Simulation summary

Task: estimate the r²SCAN result for La3BeCrS7 (P63).
Answer: mean-field ordering temperature 176 K, Curie-Weiss temperature θ_CW -135 K, magnon bandwidth 35 meV and spin-wave velocity v_sw (maximum) 16 km/s

Task: estimate the HSE06 with spin–orbit coupling result for the junction between Al0.6875Ga0.3125As0.4375Sb0.5625 and Al0.625Ga0.375As0.8125Sb0.1875 (substrate: InP(001)).
Answer: E_c(Al0.625Ga0.375As0.8125Sb0.1875) - E_c(Al0.6875Ga0.3125As0.4375Sb0.5625) -0.148 eV and calculated band gap E_g of Al0.625Ga0.375As0.8125Sb0.1875 1.528 eV

Q: What does HSE give for a pair made of a substitutional yttrium impurity at the tin site and a substitutional yttrium impurity at the tin site in tetragonal tin monoxide?
A: The transition level (2+/0) below E_c is 0.27 eV.

Task: estimate the r²SCAN result for V2AuAl (I4/mmm).
Answer: absolute value of the nuclear quadrupole coupling constant of gold 346 MHz and highest ν_NQR(Au) 173 MHz

Task: estimate the r²SCAN result for Sr2Ni3IrGe4 (P-4m2).
Answer: universal anisotropic index 1.4

Q: What does GW (G₀W₀@r2SCAN) give for Ag2InGaS4 (I-4)?
A: The calculated lowest direct bandgap is 2.10 eV, the calculated band gap in the presence of spin-orbit coupling is 2.09 eV and the calculated smallest same-k valence-to-conduction gap with SOC is 2.09 eV.

Task: estimate the r2SCAN with HSE06 band edges result for a native calcium interstitial in barium calcium carbonate (BaCa(CO3)2) (P2_1/m) (in the growth that favours it most) (remark: further charges may be stable).
Answer: defect formation energy at the valence band maximum (q = +2) -1.71 eV

Task: estimate the r²SCAN result for AgP3O9 (C222_1) (at 300 K).
Answer: frequency below which phonons contribute 50% of κ_L in 100 nm grains 76 cm-1 and frequency below which phonons contribute 90% of κ_L in 100 nm grains 334 cm-1

Task: estimate the r2SCAN with HSE06 band edges result for a native strontium interstitial in Ba3Sr4O7 (Immm) (in the growth that favours it most) (remark: further charges may be stable).
Answer: formation energy (E_F = E_g/2) 1.83 eV

Q: What does r²SCAN give for the 193Ir Mössbauer spectrum of Zr3Ir2Zn (P4/mmm)?
A: The QS(Ir) is -1.73 mm/s, the EFG tensor eigenvalue V_zz for Ir is -11.2 ×10²¹ V/m² and the asymmetry parameter of the electric field gradient at Ir is 0.00.

Task: estimate the r²SCAN result for BaAu2Ge (I-4m2).
Answer: EFG tensor eigenvalue V_zz for Au -47.3 ×10²¹ V/m² and asymmetry parameter of the electric field gradient at Au 0.47

Q: What does r2SCAN+rVV10 give for Ca5SbP2 (I4/mcm)?
A: The effective mass of holes in the a–b plane is 2.4 m_0 and the c-axis hole mass m_h,c is 0.71 m_0.

Q: What does r²SCAN give for Co2RhIr2 (P-3m1)?
A: The EFG tensor eigenvalue V_zz for Ir is 3.76 ×10²¹ V/m², the asymmetry parameter of the electric field gradient at Ir is 0.00, the absolute value of the nuclear quadrupole coupling constant of iridium is 74.3 MHz and the highest ν_NQR(Ir) is 37.1 MHz.

Q: What does r2SCAN with independent particles and G0W0's gap, at long wavelengths give for delafossite copper aluminum oxide (R-3m) (on the r2SCAN structure)?
A: The index of refraction (n) is 2.15 and the refractive index anisotropy (Δn) is 0.285.

Q: What does r2SCAN with HSE06 band edges give for a calcium-on-magnesium antisite defect in calcium magnesium metasilicate (CaMgSi2O6) (C2/c) (in the growth that favours it most)?
A: The formation energy (E_F = E_g/2) is 0.03 eV.

Task: estimate the r²SCAN result for Ba4ScIr3O12 (R-3m).
Answer: universal anisotropic index 1.3

Task: estimate the HSE06 with spin–orbit coupling result for the junction between In0.25Al0.4375Ga0.3125N and InAlN (In content 25%) (substrate: GaN(0001)) (remark: this method failed a lab check: barrier for holes).
Answer: E_v(In0.25Al0.4375Ga0.3125N) - E_v(In0.25Al0.75N) 0.216 eV

Q: What does r²SCAN give for Cs3B6H12Se4Br (P6_3mc) (at 300 K)?
A: The lattice thermal conductivity is 0.41 W/m-K, the lattice contribution to thermal conductivity in the isotopically pure limit is 0.41 W/m-K, the phonon thermal conductivity κ_ph in grains of size 100 nm is 0.38 W/m-K, the phonon thermal diffusivity is 0.31 mm²/s and the heat-capacity-weighted anharmonic linewidth (% of frequency) is 3.6.

Task: estimate the r2SCAN with spin–orbit coupling result for Ni3Pt (P4/mmm).
Answer: orbital magnetic moment of platinum with spins along c 0.072 Bohr magnetons

Q: What does r²SCAN give for Zr6PtAl2 (P-62m)?
A: The EFG tensor eigenvalue V_zz for Pt is 49.9 ×10²¹ V/m² and the asymmetry parameter of the electric field gradient at Pt is 0.00.

Task: estimate the r2SCAN+rVV10 result for the orthorhombic RuAs2 (001)/hexagonal SrTa4O11 (10-12) interface.
Answer: work per unit area to separate the interface into two free surfaces 1.15 J m⁻² and dipole-induced potential shift at the interface 0.33 eV

Task: estimate the r2SCAN+rVV10 with HSE06 band edges result for cubic PbS (110)/cubic LaAlO3 (110) (remark: this method missed its lab check).
Answer: E_c(PbS) - E_c(LaAlO3) -2.36 eV

Task: estimate the r²SCAN result for HfAu4 (Pnma).
Answer: EFG tensor eigenvalue V_zz for Hf -3.91 ×10²¹ V/m²

Q: What does r²SCAN give for Ir-193 Moessbauer spectrometry of Nb2IrGa (Pmmm)?
A: The QS(Ir) is -2.27 mm/s, the EFG tensor eigenvalue V_zz for Ir is -14.5 ×10²¹ V/m² and the asymmetry parameter of the electric field gradient at Ir is 0.30.

Task: estimate the r2SCAN+U+rVV10 result for Cu2NiBr8 (P-1).
Answer: electron effective mass m* 7.20 m_0

Q: What does r2SCAN+rVV10 give for Au-197 Moessbauer spectrometry of AuTe2Se (C2/m)?
A: The QS(Au) is 1.53 mm/s, the EFG tensor eigenvalue V_zz for Au is 13.8 ×10²¹ V/m² and the asymmetry parameter of the electric field gradient at Au is 0.51.

Task: estimate the r²SCAN result for PtAgAu (C2/m).
Answer: absolute value of the nuclear quadrupole coupling constant of gold 87.3 MHz and highest ν_NQR(Au) 44.7 MHz

Task: estimate the HSE06 with spin–orbit coupling result for Sr2Zn2As3 (C2/m).
Answer: electrical conductivity per relaxation time σ/τ of the undoped material in its most conductive direction at 300 K 1.7e-05 ×10¹⁸ per Ω m s and undoped electrical conductivity over relaxation time along the second principal axis at 300 K 1.1e-05 ×10¹⁸ per Ω m s

Task: estimate the r²SCAN result for Ir-193 Moessbauer spectrometry of MoRh2Ir (Cmcm).
Answer: QS(Ir) -0.63 mm/s, EFG tensor eigenvalue V_zz for Ir -3.95 ×10²¹ V/m² and asymmetry parameter of the electric field gradient at Ir 0.43

Q: What does r²SCAN give for Na3Nd(BO3)2 (P21/c)?
A: The hole Fröhlich coupling constant is 10.4.

Q: What does r²SCAN give for Ca3AuAl3Sn2 (P-62m)?
A: The absolute value of the nuclear quadrupole coupling constant of gold is 13.7 MHz and the highest ν_NQR(Au) is 6.87 MHz.

Q: What does r²SCAN give for Ir-193 Moessbauer spectrometry of ErIr3B2 (P6/mmm)?
A: The QS(Ir) is 2.77 mm/s, the EFG tensor eigenvalue V_zz for Ir is 17.3 ×10²¹ V/m² and the asymmetry parameter of the electric field gradient at Ir is 0.49.